Calculated properties

DFT-r2SCAN gives a Ga atom (neighbours O at 1.84, 1.85, 1.89 and 2.02 Å; nearest metal Zn at 2.78 Å; 2.25 Å from the defect) at an O vacancy with one H 4.1 Å away (charge 0; as H on metal; the missing O was bonded to 1 In and 2 Ga; the metals nearest to the vacant site are In at 1.7 Å, Ga at 2.3 Å, Zn at 2.3 Å, Zn at 3.8 Å and Ga at 3.8 Å) in InGaZnO4 (amorphous, low density, 4.75 g/cm³) (remark: a learned potential made the glass; this form is never the stable one in HSE06) a s-channel spin population in the atom's projector augmented-wave sphere of 0.002 electrons, a p component of the local spin magnetization in the PAW sphere of 0.013 electrons and a l = 2 spin population in the atom's PAW augmentation sphere of 0.011 electrons.